DFT results

formula & space group & method & hole mass (harmonic mean over directions) [m_e] & shear modulus (Hill average) [GPa] & Young's modulus (Hill average) [GPa] & Poisson's ratio (Hill average) & Vickers hardness (empirical estimate) [GPa] \\
\hline
Al$_2$AsP & C222 & PBEsol & 0.290 & 42.54 & 108.3 & 0.273 & 6.423 \\